Calculated properties

Task: estimate the hybrid DFT (HSE06) result for Na2TlBiCl6 (R3).
Answer: calculated lowest direct bandgap 4.69 eV, calculated band gap with SOC 3.35 eV and calculated direct band gap with SOC 3.37 eV

Q: What does hybrid DFT (HSE06) give for Mn2GeSe4 (I-4)?
A: The calculated lowest direct bandgap is 2.16 eV.

Task: estimate the hybrid DFT (HSE06) result for alpha-AgVO3 (C2/c).
Answer: calculated lowest direct bandgap 3.35 eV and calculated band gap with SOC 3.09 eV

Q: What does hybrid DFT (HSE06) give for Ba(OCN)I (Pnma)?
A: The calculated lowest direct bandgap is 5.66 eV, the calculated band gap with SOC is 5.34 eV and the calculated direct band gap with SOC is 5.34 eV.

Task: estimate the hybrid DFT (HSE06) result for CeHfF7 (P21).
Answer: calculated lowest direct bandgap 4.80 eV

Q: What does hybrid DFT (HSE06) give for dolomite CaMg(CO3)2 (R-3)?
A: The calculated lowest direct bandgap is 7.68 eV and the calculated band gap with SOC is 7.21 eV.

Task: estimate the r2SCAN+rVV10 result for C25H20N2O8 (P1).
Answer: calculated lowest direct bandgap 1.84 eV

Q: What does hybrid DFT (HSE06) give for NaTl2PuI6 (R3)?
A: The calculated lowest direct bandgap is 2.77 eV.

Q: What does hybrid DFT (HSE06) give for BiCo2GaS6 (P21/m)?
A: The calculated lowest direct bandgap is 1.66 eV, the calculated band gap with SOC is 1.09 eV and the calculated direct band gap with SOC is 1.53 eV.

Task: estimate the hybrid DFT (HSE06) result for Tl3La2BiS6 (C2/m).
Answer: calculated lowest direct bandgap 2.45 eV, calculated band gap with SOC 1.44 eV and calculated direct band gap with SOC 2.02 eV

Task: estimate the r2SCAN+U result for LiCo(PO4)F (P-1).
Answer: calculated lowest direct bandgap 1.59 eV

Task: estimate the r2SCAN+rVV10 result for LiTlGe2Cl6 (C2/c).
Answer: calculated lowest direct bandgap 3.64 eV and calculated band gap with SOC 3.42 eV

Task: estimate the hybrid DFT (HSE06) result for La5Pt2O12 (C2/m).
Answer: calculated lowest direct bandgap 0.66 eV

Task: estimate the hybrid DFT (HSE06) result for K2GdIrO6 (Fm-3m).
Answer: calculated lowest direct bandgap 0.93 eV

Task: estimate the hybrid DFT (HSE06) result for Na2AgScF6 (R3).
Answer: calculated lowest direct bandgap 5.36 eV and calculated band gap with SOC 5.14 eV

Task: estimate the hybrid DFT (HSE06) result for SrCaSn2O6 (Pmc21).
Answer: calculated lowest direct bandgap 3.92 eV, calculated band gap with SOC 3.83 eV and calculated direct band gap with SOC 3.92 eV